Calculated properties

- Na3LiH4 in Pm-3m: PW91 hole conductivity effective mass (directional harmonic mean) 1.034 m₀
- portlandite CaH2O2, freestanding sheet, 2-layer slab: PBE+D3(BJ) hole conductivity effective mass (directional harmonic mean) 1.259 m₀
- orthorhombic Li2Sr2CTe in Pmn2_1: PBE+D3(BJ) hole conductivity effective mass (directional harmonic mean) 0.456 m₀
- rhombohedral Al5P4As in R3m: revPBE+D3 hole conductivity effective mass (directional harmonic mean) 0.372 m₀
- monoclinic WMoO6 in Pm: rev-vdW-DF2 (remark: doubtful) hole conductivity effective mass (directional harmonic mean) 1.780 m₀
- triclinic GaAl4AsSb4 in P1: DFT-PBE (remark: doubtful: it relaxed to a cell whose proportions differ from the given one's by over 8%) hole conductivity effective mass (directional harmonic mean) 0.279 m₀, Voigt–Reuss–Hill shear modulus 30.68 GPa, polycrystalline Young's modulus (Hill) 76.78 GPa, ν_H 0.251, Vickers hardness H_V from an empirical formula 4.633 GPa
- YNbO4 in P2/c: DFT-PBE hole conductivity effective mass (directional harmonic mean) 1.764 m₀
- monoclinic Bi3SbTe6 in Cm, freestanding sheet, 1 layer thick: DFT (LDA) hole conductivity effective mass (directional harmonic mean) 0.445 m₀
- monoclinic RbKSe3 in Cm: DFT-r2SCAN hole conductivity effective mass (directional harmonic mean) 1.309 m₀
- In4Se3S in Pm: r²SCAN+D4 hole conductivity effective mass (directional harmonic mean) 0.269 m₀
- orthorhombic Ag2Bi2TeSCl4 in Amm2: DFT (LDA) hole conductivity effective mass (directional harmonic mean) 0.943 m₀
- orthorhombic AuCuHgI4 in P222: DFT-PBE hole conductivity effective mass (directional harmonic mean) 0.380 m₀
- YCl3 in C2/m, sheet, 2 layers: r²SCAN+D3(BJ) (remark: doubtful) hole conductivity effective mass (directional harmonic mean) 4.676 m₀
- WMoS2Te2 in Cm: SCAN hole conductivity effective mass (directional harmonic mean) 1.449 m₀
- MgGeAsP in I212121: LAK hole conductivity effective mass (directional harmonic mean) 0.276 m₀
- In2GaBAl4N8 in Cm: DFT-PBEsol hole conductivity effective mass (directional harmonic mean) 0.720 m₀, energy relative to the composition-weighted average of InGaAl2N4 and InBAl2N4 in their Pm forms 20.74 meV per atom
- rhombohedral Y2ScAlO6 in R3: DFT-PBEsol hole conductivity effective mass (directional harmonic mean) 1.096 m₀, Voigt–Reuss–Hill shear modulus 84.51 GPa, polycrystalline Young's modulus (Hill) 214.3 GPa, elastic modulus C11 330.9 GPa, elastic modulus C12 153.7 GPa, elastic modulus C13 87.70 GPa
- Cd4S2TeSe in Pm: DFT-PBE (remark: doubtful: the gap is so narrow that the bands may be inverted) hole conductivity effective mass (directional harmonic mean) 0.165 m₀
- rhombohedral Ga2CS in R3m: DFT-PBEsol hole conductivity effective mass (directional harmonic mean) 0.278 m₀, Voigt–Reuss–Hill shear modulus 54.06 GPa, polycrystalline Young's modulus (Hill) 136.8 GPa, elastic modulus C11 218.9 GPa, elastic modulus C12 69.74 GPa
- orthorhombic GeS, freestanding sheet, 4-layer slab: DFT (LDA) hole conductivity effective mass (directional harmonic mean) 0.340 m₀
- orthorhombic MgZnSiS4 in Imma: DFT-r2SCAN hole conductivity effective mass (directional harmonic mean) 1.091 m₀, highest Γ-point phonon frequency of the simulation cell 432.3 cm^-1
- orthorhombic Y4SeSTe4 in Imm2: DFT (LDA) hole conductivity effective mass (directional harmonic mean) 0.209 m₀, highest Γ-point phonon frequency of the simulation cell 352.6 cm^-1, energy relative to the composition-weighted average of Y2SeTe2 and Y2STe2 in their P-6m2 forms -1.745 meV per atom
- Sn2Pt2Se5S3, freestanding sheet: DFT (LDA) hole conductivity effective mass (directional harmonic mean) 0.365 m₀, mixing energy relative to isostructural SnPtS4 and SnPtSe4 sheets 14.77 meV per atom
- rhombohedral Hf3S5Se in R3: PBE+D3(BJ) hole conductivity effective mass (directional harmonic mean) 0.623 m₀, Voigt–Reuss–Hill shear modulus 27.99 GPa, polycrystalline Young's modulus (Hill) 67.75 GPa, elastic modulus C11 140.9 GPa, elastic modulus C12 26.21 GPa
- monoclinic In4Te2SeS in Cm: PBEsol+D3 (remark: doubtful: the gap is so narrow that the bands may be inverted) hole conductivity effective mass (directional harmonic mean) 0.158 m₀
- monoclinic Ge3Si3N8 in C2: DFT-r2SCAN (remark: doubtful) hole conductivity effective mass (directional harmonic mean) 1.383 m₀
- triclinic MgCd2ZnTe3S in P1: DFT-PBEsol hole conductivity effective mass (directional harmonic mean) 0.240 m₀, energy relative to the composition-weighted average of MgCd2ZnTe4 and MgCd2ZnS4 in their I-4 forms 18.14 meV per atom
- triclinic SrCa3Zn2W2O12 in P1: DFT (LDA) hole conductivity effective mass (directional harmonic mean) 0.805 m₀, energy relative to the composition-weighted average of Sr2ZnWO6 and Ca2ZnWO6 in their P21/c forms 8.606 meV per atom
- rhombohedral BiSbTe3 in R3m, freestanding sheet, 3-layer slab: DFT (LDA) hole conductivity effective mass (directional harmonic mean) 0.463 m₀
- Pb2ZrTiO6 in P4mm: DFT-r2SCAN hole conductivity effective mass (directional harmonic mean) 0.567 m₀
- hexagonal MoTe2, freestanding sheet, 1 layer thick: rev-vdW-DF2 hole conductivity effective mass (directional harmonic mean) 0.701 m₀
- tetragonal CaPbB4C4 in I422: optB88-vdW hole conductivity effective mass (directional harmonic mean) 0.442 m₀